With r2SCAN+U+rVV10, we obtain for beta-ferrous molybdate an E$_{f}$ of -1.82 eV atom⁻¹. In the lab, it shows a formation enthalpy of -1060.2 kJ/mol, or -1.8314 eV/atom (monoclinic, 298 K).